Computed values

1. NaAlPo2 (I4/mcm), (101) surface, 8.0 Å film: r2SCAN surface energy 0.37 J/m2
2. Ga₂PSb (P3m1, trigonal), (112̄0) face, film thickness 10.2 Å: PET-OMat-S (machine-learned potential) surface energy 0.34 J/m2
3. Co4Pt5Ni (P4/mmm), (110) surface, 3.8 Å film: PBEsol surface energy 2.52 J/m2
4. strontium nickelate (SrNiO₃) (P6₃mc, hexagonal), (101̄0) face, film thickness 9.3 Å: HSE06 surface energy 0.62 J/m2
5. HfVGa (P4/nmm), (100) surface, 7.4 Å film: PET-MAD-S 1.6 (machine-learned potential) surface energy 2.41 J/m2
6. GaAl₃PSb₃ (R3m, rhombohedral), (112̄0) face, film thickness 8.5 Å: PBEsol surface energy 0.56 J/m2
7. CuAl₄ (R3̄m, rhombohedral), (112̄0) face, film thickness 11.2 Å: PET-OMAD-S (machine-learned potential) surface energy 1.14 J/m2
8. InAl₂P₂As (Cm, monoclinic), (010) face, film thickness 10.0 Å: HSE06 surface energy 0.81 J/m2
9. HfMoN₂ (Pnma, orthorhombic), (100) face, film thickness 8.1 Å: HSE06 (remark: doubtful: it includes the strain energy of another functional's geometry) surface energy 3.35 J/m2
10. RuPdGa₂ (Fm3̄m, cubic), (110) face, film thickness 8.5 Å: r2SCAN surface energy 1.26 J/m2
11. SrAgCu (I4̄m2, tetragonal), (100) face, film thickness 6.4 Å: HISS (remark: doubtful: it includes the strain energy of another functional's geometry) surface energy 0.71 J/m2
12. KAs2 (C2/m), (010) surface, 10.9 Å film: MACE-MPA-0 (machine-learned potential) surface energy 0.27 J/m2